DFT results

MgScPdCu in F4̄3m by HSE06 → formation energy from the elements -0.6 eV/atom
dihafnium selenide in P6₃/mmc by PBEsol → density of states N(E) averaged over approximately EF ± 0.2 eV 0.387 states/eV per atom, intraband plasma frequency ωp (isotropic average) 2.466 eV, bare in-plane plasma frequency ωp,ab 2.796 eV, intraband plasma energy for polarisation parallel to the c axis 1.615 eV, ρ0λ averaged over transport directions 28.68 10⁻¹⁶ Ω m², basal-plane resistivity scaling figure of merit (ρ0λ) 22.97 10⁻¹⁶ Ω m²
Ti₄Ni₄In₂BiSb in I4̄ by r2SCAN → formation energy from the elements -0.5 eV/atom
Au₂HgSiS₄ in I4̄2m by HSE06 → theoretical electronic band gap 0.8 eV